Simulation summary

DFT-r2SCAN gives the Mo_Cu–Cl_Cu defect pair in Cu (Fm3̄m) (separated by 4.56 Å, their lattice sites by 4.37 Å, 2 host atoms adjacent to both, 108-site supercell) (remark: this method missed its lab check on indium's pairs in Cu and Ag) a binding energy Eb (positive values indicate an attractive interaction) of 0.103 eV. DFT-r2SCAN predicts that the Cu-Cu pair (Cu on Al's site) in Al (Fm-3m) (108-site supercell, 4.86 Å apart, on lattice sites 4.88 Å apart, sharing 2 host neighbours) (remark: this method missed its lab check on indium's pairs in Cu and Ag; may not be converged with the k-mesh) has a binding energy Eb (positive values indicate an attractive interaction) of -0.005 eV. RPBE on rescaled r2SCAN geometries gives the Al-F pair (Al on Mo's site and F off-centre on a vacant Mo site) in Mo (Im-3m) (108-site supercell, 1.91 Å apart, on lattice sites 3.15 Å apart, sharing 4 host neighbours, F beside 4 Mo) (remark: the same calculation in r2SCAN missed its lab check on indium's pairs in Cu and Ag; may include binding to the vacancy beside F) a binding energy Eb (positive values indicate an attractive interaction) of 0.085 eV. r2SCAN+rVV10 gives one In atom on a suspended graphene membrane with a four-atom pore made by removing one C and the three atoms bonded to it (remark: this method missed its lab check) a binding energy at the most stable site, relative to the free atom (positive = bound) of 2.41 eV, a ΔE at the most stable site vs. bulk In of 0.24 eV and a lowest-energy-site energy with respect to an adatom on the pristine monolayer of -1.47 eV. DFT-r2SCAN gives the Al_Ru + H_i defect complex in Ru (P6₃/mmc) (4.28 Å pair in a 96-site cell, 1 host atom common to both first shells, H–Ru coordination number 6) (remark: not checked against measurements) a binding energy Eb (positive values indicate an attractive interaction) of -0.003 eV.